DFT results

Ni$_2$ZnP$_2$ [C2/m] by r²SCAN → mean Bader charge on nickel atoms 0.04 e, mean Bader charge on zinc atoms 0.60 e, mean Bader charge on phosphorus atoms -0.34 e
Y(SeO$_4$)F [C2/m] by r²SCAN → rate of change of the band gap with pressure 69.2 meV/GPa, calculated bandgap volume deformation potential α$_V$ -5.12 eV, calculated direct-gap volume deformation potential a$_V$ -5.82 eV, bulk modulus 74.0 GPa